At the HSE06 hybrid DFT level, As on a lattice site complexed with an interstitial F atom in c-Si (charge +1, spin 1/2, about Cs symmetry, nucleus: Si with 4 Si at 2.34 to 2.36 Å, 5.51 Å from the atom with the most spin, mean of 2 alike) (remark: this charge is never the stable one; probably depends on the cell's size; the isotropic part lacks core polarization) shows an isotropic ²⁹Si hyperfine coupling a of -25.5 MHz and an axial ²⁹Si hyperfine coupling b (A∥ = a + 2b) of -1.17 MHz.